Calculations on a C atom (in C2H6N; bonded to 3 H and N; one of 2 alike) of the adsorbed product of the step SiMe3* → SiMe2* + Me* (earlier: SiMe3(NMe2) dissociates at its bond to NMe2) on clean Pt(111) surface (areal coverage of 0.94 per square nanometer) with RPBE ΔSCF on r2SCAN+rVV10 geometries (remark: its lab check passed, but had no case like this; the program warned about the relaxation's electronic state; the product may have lower forms) yield an E_B(C 1s) (E_F = 0, calibrated to one experimental line) of 284.85 eV.

Calculations on the etch step *Ti + *OH + HCl(g) → *Ti-Cl + H2O(g) (HCl turning OH into H2O; once the site has reacted with 1 HCl) on bare anatase TiO2(001) (periodic surface cell, 1.28 nm² in area) with r2SCAN+rVV10 (remark: the path doesn't form the gaseous product; the saddle covers only a later part of the step; the surface is metastable, as it has a lower form) yield a Bader charge of the reacting O atom in the activated complex of -1.17 e, a Bader charge of the reacting Cl atom in the activated complex of -0.32 e and a Bader charge of the reacting H atom in the activated complex of 0.38 e.

Calculations on the ligand transfer F* + AlCl(CH3)2 → Cl* + AlF(CH3)2, which hands Cl to a top Hf atom (originally bonded to 6 F) on HfF4 (-111) (periodic surface cell, 1.78 nm² in area) with transition-state theory on HSE06-D3(BJ)//r2SCAN+rVV10 (remark: r2SCAN+rVV10 missed its lab check on barriers; a higher saddle may lie on the way; a lower path may exist; the products lie above the transition state) yield a common logarithm of the elementary-step rate constant in s⁻¹ at 150 °C, referenced to the adsorbed state of 9.8, a common logarithm of the elementary-step rate constant in s⁻¹ at 250 °C, referenced to the adsorbed state of 10.3 and a common logarithm of the elementary-step rate constant in s⁻¹ at 350 °C, referenced to the adsorbed state of 10.6.

Calculations on palladium replacing gallium (Pd_Ga) in zincblende gallium phosphide (F-43m, No. 216) (total magnetic moment 2 μB for q = +1 and 3 μB for q = 0) with DD-r2SCAN (remark: the spin is unsure; such values missed their lab check) yield a vertical emission energy for recombination of a conduction band electron with the defect in charge state +1 of 2.05 eV, a vertical absorption energy for exciting an electron from the defect at charge 0 to the conduction band of 2.24 eV, a vertical transition energy for radiative hole capture, initial charge state 0 of 0.11 eV and an E_opt (vertical), hole photoionization to the valence band from charge +1 of 0.30 eV.

With HSE06 (relaxed in HSE06), we obtain for interstitial H in amorphous InGaZnO4 (cooled at 3 K/ps) (168-atom sample no. 1, Fermi level at the conduction band minimum, against ½H2) (remark: a learned potential made the glass; the activation energy is too high, to judge by measurements; corrected for the glass's own relaxation) a formation plus migration energy for long-range diffusion, from the lowest-energy site, charge state +1 of 0.35 eV.

Calculations on a Ga atom (bonded to 4 O; to 5 O without the defect; 2.20 Å from the defect) at an O vacancy holding one H (charge -1; as H on metal; the missing O was bonded to 1 In, 2 Ga and 1 Zn; nearest metals Ga at 1.8 Å, Ga at 2.2 Å, In at 2.5 Å, Ga at 3.0 Å and Zn at 3.2 Å) in amorphous mixed oxide of indium, gallium and zinc in the atomic proportions 3:2:1 with r2SCAN (remark: not checked against measurements; a learned potential made the glass; it may ionize in a larger cell; metals trap two of the electrons, and in HSE06 such forms are almost never as stable as charge +1; includes a lasting rearrangement of the glass; without the cell's charged background, about 0.2 eV higher per unit of positive charge; with the core hole its sign may differ) yield an initial-state chemical shift of the Ga 1s binding energy from its mean in the defect-free film of 0.09 eV and a Ga 1s BE shift (initial state only, same atom, defective minus pristine) of -0.02 eV.

Calculations on atomic Ga incorporated interstitially in silicon-rich a-SiN:H ([H] = 13 at.%) (mean over the most stable site of each cell) with r2SCAN (remark: not checked against measurements; the glass is a bond-switching model) yield a (0/+) donor level above the valence band of 1.71 eV.

Calculations on a free-standing (10-11) film of 6 cation layers cut from hexagonal (P-3m1) La2O3 (2×1 slab with H2O adsorbed on both sides, 5 per 55 Å² on each, indexed to a 3.9 × 3.9 × 6.1 Å cell) with one-shot HSE06 on r2SCAN+rVV10 orbitals and geometries (remark: not checked against measurements; sensitive to the arrangement of H; the k-mesh can miss a band edge) yield a depth of the bulk conduction band minimum below the mean vacuum level of the two faces of 1.02 eV.

With LAK with a full core hole on r2SCAN geometries, we obtain for an O atom (neighbours Ga at 1.85 Å (which has 4 O), Zn at 1.93 Å (4 O), Zn at 2.09 Å (3 O), Zn at 2.13 Å (3 O); 3.22 Å from the defect) at an O vacancy (charge 0; the missing O was bonded to 1 Ga and 3 Zn; nearest metals Zn at 1.5 Å, Zn at 1.6 Å, Zn at 1.9 Å, Ga at 1.9 Å and Zn at 3.7 Å) in Ga-Zn-O in the amorphous phase (Ga:Zn at. ratio 1:1) (remark: such values missed their lab check; a learned potential made the glass) an O K-edge XANES onset shift (same atom, with defect minus without) of 0.04 eV and an O K-edge XANES centroid shift (same atom, with defect minus without) of 0.34 eV.

Calculations on the magnesium–zirconium complex (Mg_Al–Zr_Al) in alpha-alumina (R-3c, No. 167) (charge 0, atom: Zr with 6 O at 1.95 to 2.18 Å, part of the defect) with r2SCAN ΔSCF (remark: such values missed their lab check, which had only other elements) yield a Zr 3d binding energy minus that of zirconium substituting for aluminum in charge state +1 of -0.53 eV, an initial-state contribution to the Zr 3d core-level shift relative to substitutional Zr on the Al site in charge state +1 of -0.54 eV and a Zr 3d XPS shift due to final-state effects (referenced to zirconium substituting for aluminum in the +1 charge state) of 0.01 eV.

With rev-vdW-DF2//r2SCAN+rVV10, we obtain for the etch step (*N)2(*NH)SiF + HF(g) + NH3(g) → (*N)(*NH)SiF2 + *NH + NH3(g) (HF breaking the Si-N back bond (to *N), with NH3 as the proton's relay) on Si3N4(0001) (β phase) covered by NH2 at 6.0 per nm² and NH at 6.0 per nm² (periodic surface cell, 1.50 nm² in area) (remark: r2SCAN+rVV10 missed its lab check on barriers; a higher saddle may lie on the way; the saddle covers only a later part of the step) an intrinsic activation energy (relative to the adsorbed reactant) of 1.29 eV and a relative energy of the transition state, with the separated reactants as zero of 0.12 eV.

With HSE06-D3(BJ)//r2SCAN+rVV10, we obtain for the etch step (*Ge)(*Si)(*SiH)GeH + HCl(g) → (*Ge)(*SiH)GeHCl + *SiH (HCl breaking the Ge-Si back bond) on H-terminated Si0.5Ge0.5(100)-(2×1) with one H per dimer atom (bond cleavage at the Ge initially bound to H (1.54 Å), Si (2.40 Å), Si (2.46 Å) and Ge (2.44 Å), the broken bond being 2.40 Å long, 1.22 nm² cell) (remark: its k-points omit Γ, so the gap may be too wide; one random arrangement of the alloy) a computed thin-slab bandgap (before the etch step, surface states included) of 2.07 eV, a HOMO level of the slab before the etch step (E_vac = 0) of -5.26 eV, a vacuum-referenced lowest unoccupied eigenvalue of the slab prior to the step of -3.19 eV, a computed thin-slab band gap including surface states after the reaction step and removal of any gaseous product of 2.16 eV, a position of the slab's highest occupied electronic level after the step and loss of any gaseous product (vacuum level set to zero) of -5.60 eV and a position of the slab's lowest empty electronic level after the step and loss of any gaseous product (vacuum level set to zero) of -3.44 eV.

With transition-state theory on PBEsol with r2SCAN+rVV10's prefactor, we obtain for a single Mn adatom at a B step (with a triangular microfacet) of Mg(0001) (remark: the same calculation in r2SCAN+rVV10 missed its lab check on barriers; the prefactor is assumed, and may be tenfold off; only a scale, as the barrier is under 3 kT) a single-path rate of adatom descent at the step via atomic exchange at 25 °C of 4.2e+11 s⁻¹, a single-path rate of adatom descent at the step via atomic exchange at 100 °C of 5.1e+11 s⁻¹, a single-path rate of adatom descent at the step via atomic exchange at 250 °C of 6.2e+11 s⁻¹ and a single-path rate of adatom descent at the step via atomic exchange at 400 °C of 7e+11 s⁻¹.

Calculations on a capacitor at V = 0 (film: wurtzite Ga0.67Sc0.33N (0001), both electrodes: ZrN (111) with N termination) (t_FE = 8 cation layers, ordered alloy (minority-cation zigzag chains), B1-ZrN strained to match the FE, single domain, abrupt electrode/FE interfaces) with r2SCAN+rVV10 (remark: the same calculation in HSE06 missed its lab check; an electrode reconstructed) yield an n-type SBH (polarization away from the interface) of 2.94 eV, an n-type Schottky barrier with polarisation pointing towards the interface of 1.39 eV, a φ_Bp at the interface where P points from the electrode into the film of 0.47 eV and a φ_Bp at the interface where P points from the film into the electrode of 2.02 eV.

Calculations on Si-doped cubic BN (F-43m) with 3.12% of the N sites substituted (2.7×10²¹ cm⁻³) (ordered neutral dopants, r2SCAN lattice parameters of the pristine host, site symmetry 3m, spin-orbit coupling neglected) with HSE06 on r2SCAN geometries (remark: not checked against measurements; another form is close in energy, and other methods may prefer it) yield a Si character at the bottom of the conduction band of 4.1 % and a spin splitting at the bottom of the conduction band (E_minority − E_majority) of 0.036 eV.

With PBEsol, we obtain for Ar on Mo's site at the ⟨100⟩ edge dislocation in Mo (Im-3m) (Burgers vector ⟨100⟩, line along ⟨011⟩, glide plane (011), one defect per 8.9 Å of line) a nearest-neighbor distance of Ar in the bulk of 2.73 Å and a Löwdin charge of Ar in the bulk of 0.43 e.

With r2SCAN on r2SCAN+rVV10 geometries, we obtain for 2H-MoTe2 (space group P63/mmc) with I replacing 1% of the Te atoms (2.6×10²⁰ cm⁻³) (layered bulk, neutral dopants in a periodic supercell, undoped r2SCAN+rVV10 lattice parameters, without SOC) (remark: not checked against measurements) an energy shift of the top of the valence band on doping, with the cores of the host atoms lined up of -0.010 eV, a Bloch spectral weight of the VB edge of 99 %, an iodine character of the valence band edge of 0.1 %, a CBM shift upon doping, with host-core alignment of -0.025 eV, a fraction of spectral weight preserved at the conduction band edge of 97 % and an I character at the bottom of the conduction band of 0.7 %.

With r2SCAN+rVV10, we obtain for a short-circuited Ir(110)/HfO2(001)/Ir(110) capacitor with a polar Pca2_1 film (8 cation planes thick, fcc Ir strained to fit the film, abrupt single-domain model, polarization counted from cubic fluorite, polarized from bottom to top, with one O moved from the film's outermost layer into the electrode at the bottom interface, one per 79 Å², neutral cell) (remark: not checked against measurements) a number of electrons donated by the defect to the bottom electrode's own atoms (Bader analysis) of 0.07, a defect-to-top-electrode electron transfer (Bader, electrode atoms only) of -0.05, a Bader charge of the shifted O atom of -0.86 e and a moved O depth into the electrode from its first metal plane of 2.46 Å.

Calculations on an adatom of Cl on free-standing monolayer WS2 (2H) under 2% biaxial compression with HSE06 (remark: such sites, shapes and spins missed their lab check) yield a total spin moment, charge state +1 of 0.0 Bohr magnetons, a d_NN(Cl–S), q = +1 of 2.00 Å, an elevation of the chlorine atom above the sheet's outer plane of atoms with charge +1 of 1.90 Å, a Bader charge of the Cl atom in charge state +1 of -0.13 e, a total spin moment, charge state 0 of 1 Bohr magnetons and a d_NN(Cl–S), q = 0 of 2.49 Å.

Calculations on silver replacing hafnium (Ag_Hf) in HfZrO4 (HZO) (Pc, No. 7) (spin magnetic moments of 2 and 1 μB in charge states +1 and 0, respectively, metastable in charge state 0) with HISS (remark: the same atoms are lower as another defect; the host also self-traps holes; such barriers missed their lab check, and real ones can be far lower) yield a classical hole-capture energy barrier from the crossing of the configuration-coordinate curves, initial charge 0 of 0.01 eV and a Marcus barrier height for hole trapping at the defect with charge 0 of 0.01 eV.

Calculations on Si2H6 adsorbed on (112)-oriented, Si-terminated tetragonal WSi2 after prior adsorption of 8.0 Cl atoms/nm² (slab area 1.24 × 10⁻¹⁴ cm² per cell) with rev-vdW-DF2 (remark: this method missed its lab check on clean surfaces; the surface itself rearranges; the layer has a lower arrangement that the search missed; may include a further rebuilding of the surface) yield an E_ad (negative = bound) of -0.32 eV and an E_ads − E_ads(clean surface), positive if weaker of 0.07 eV.

Calculations on a single Mn adatom on monolayer WSe2 under 1.5% of biaxial tension with transition-state theory on r2SCAN+rVV10 (remark: this method missed its lab check on barriers) yield a Γ_hop per path in the easiest direction at 25 °C of 7.8e+09 s⁻¹, a Γ_hop per path in the easiest direction at 100 °C of 3e+10 s⁻¹ and a Γ_hop per path in the easiest direction at 250 °C of 1.4e+11 s⁻¹.

Calculations on an O atom (bonded to 3 Ga; 2.66 Å from the defect) at interstitial H (charge -1; as H on metal; nearest metals Ga at 1.5 Å, Ga at 2.6 Å, Ga at 2.6 Å, Ga at 2.7 Å and Ga at 3.4 Å) in amorphous Ga2O3 with LAK on r2SCAN geometries (remark: such values missed their lab check; a learned potential made the glass; usually not the lowest form at this charge) yield a ¹⁷O C_Q of 4.96 MHz.

With r2SCAN, we obtain for Ge on Ga's site with added H near the interface of Si3N4 on the polar faces of GaN (3.2 Å deep in GaN, interface 1, Ga-face (0001) GaN/Si3N4) (remark: one site in one model; the passivant doesn't stay bonded at the defect; this method missed its lab check) an equilibrium N-H bond length, charge state +2 of 1.018 Å, a harmonic N-H stretch wavenumber, charge state +2 of 3422 cm⁻¹, a N-H stretch wavenumber with anharmonic correction, charge +2 of 3252 cm⁻¹, a harmonic N-D bond-stretching wavenumber, charge state q = +2 of 2501 cm⁻¹ and an anharmonic ν(N-D), q = +2 of 2409 cm⁻¹.

Calculations on loss of one H atom from adsorbed AlH2(CH2CHCH2) to the surface, forming AlH(CH2CHCH2)* and H*, on Al-terminated NiAl(100) with harmonic transition-state theory on r2SCAN+rVV10//rev-vdW-DF2 (remark: the same calculation in rev-vdW-DF2 missed its lab check on barriers) yield a 200 °C forward rate constant, log10(k/s⁻¹) of 7.5, a 300 °C forward rate constant, log10(k/s⁻¹) of 8.6, a 400 °C forward rate constant, log10(k/s⁻¹) of 9.3, a base-10 logarithm of the per-site reverse rate constant in s⁻¹ at 300 °C and unit coverages of 8.7 and a log10 of the fraction of gas-phase collisions with the surface that lead to reaction at 300 °C of 0.0.

With r2SCAN with HSE06 band edges, we obtain for molybdenum in an interstitial position (Mo_i) in Al7BN8 (Cm, No. 8) (alloy with ordered site occupancies) (remark: a lower state may be missing; less sure for a partly filled d or f shell; the host's gap may be too narrow) a (+/2+) double donor level above the valence band of 1.72 eV, a (+/2+) double donor level below the conduction band of 3.37 eV, a (0/+) donor level above the valence band of 2.41 eV, a (0/+) donor level below the conduction band of 2.67 eV, a (−/0) acceptor level above the valence band of 4.20 eV and a (−/0) acceptor level below the conduction band of 0.89 eV.

With LAK on r2SCAN geometries, we obtain for an In atom (bonded to 6 O; 2.69 Å from the defect) at an O vacancy with one H 4.1 Å away (charge +1; as H on metal; the missing O was bonded to 4 In; the metals nearest to the vacant site are In at 2.2 Å, In at 2.3 Å, In at 2.5 Å, In at 2.7 Å and Zn at 2.9 Å) in In-Zn-O in the amorphous phase (In:Zn at. ratio 5:1) (remark: such values missed their lab check, which had only other elements; a learned potential made the glass; the sign means little, as η is near 1) a QCC C_Q for In-115 of 119 MHz.

Calculations on an I atom (bonded to 5 F) of gaseous iodine pentafluoride (IF5) (free gas-phase molecule) with all-electron r2SCAN ΔSCF on r2SCAN+rVV10 geometries yield an I 3d5/2 XPS chemical shift referenced to the I atom bonded to H in the free HI molecule of 6.08 eV.

Calculations on one H substituting for O in amorphous Ga-Sn-Zn oxide (Ga:Sn:Zn = 1:2:4) (mean of the values at the individual sites) with DD-PBE0 + transition-state theory with r2SCAN prefactors (remark: a learned potential made the glass; not checked against measurements) yield a log₁₀ Γ (Γ in s⁻¹), minimum-barrier hop from metal-bonded H to hydroxyl, charge +1, T = 100 °C of -5.0, a log₁₀ Γ (Γ in s⁻¹), minimum-barrier hop from metal-bonded H to hydroxyl, charge +1, T = 250 °C of 0.2 and a log₁₀ Γ (Γ in s⁻¹), minimum-barrier hop from metal-bonded H to hydroxyl, charge +1, T = 400 °C of 3.2.

With r2SCAN, we obtain for B on Ga's site next to Be on Ga's site in wurtzite GaN (P63mc) (charge 0, Cs symmetry, local vibrational mode: the 4th highest of 11) (remark: may lie within the host's longitudinal optical band) an ω_harm of 757 cm⁻¹ and a harmonic vibrational frequency with the defect's ¹¹B replaced by ¹⁰B of 771 cm⁻¹.

With r2SCAN, we obtain for an Sb atom inserted into amorphous TiB2 (largest interstitial voids as initial sites, relaxed, arithmetic mean over sites) (remark: a learned potential made the glass) a QTAIM charge of Sb at the equilibrium position of 0.03 e, a Bader atomic volume of Sb in the relaxed resting position of 19.8 Å3, a Sb magnetic moment at the energy minimum of 0 Bohr magnetons and a d_NN of Sb at its relaxed site of 2.35 Å.

With PBE0-D3(BJ)//ωB97X-D3(BJ), we obtain for an intermediate of the gas-phase ligand exchange Sc(Me-amd)Cp2 + SiH2Cl2 → ScCp2Cl + SiH2ClN(C(CH3)(NCH3))(CH3) (singlet, with both the old and the new bonds; Me-amd: N,N'-dimethylacetamidinate) (remark: not checked against measurements) an enthalpy at 298 K with respect to the infinitely separated reactants of -8.5 kJ mol⁻¹.